## AlBO3 (P21/c)
r2SCAN meta-GGA results
net moment: 0.00 μB/atom

## ordered Rb<sub>0.5</sub>K<sub>0.5</sub>AlGe (P4mm)
r2SCAN meta-GGA results
net moment: 0.00 μB/atom